NbRu₆Ta [P4/mmm], substitutional Ir impurity at the Ru site (next to 8 Ru and 4 Ta), 1/24 substitution; optB88-vdW; density of electronic states g(E) within roughly 0.4 eV on either side of the Fermi level: 1.100 states/eV per atom
orthorhombic B₂Ru, (100) face, 10.0 Å thick film; DFT (PBEsol); density of electronic states g(E) within roughly 0.2 eV on either side of the Fermi level: 0.281 states/eV per atom
quartz (O₂Si) [P3₂21], (0001) face, 9.1 Å thick film; MACE-MPA-0 (machine-learned potential); surface formation energy: 2.20 J/m² [expt.: O2Si (quartz, P3121): mean surface energy 0.78 J/m² (powder)]
CrPtTe₂ [P-3m1], (11-20) face, 8.4 Å thick film; HSEsol; net magnetization: 0.96 μB per atom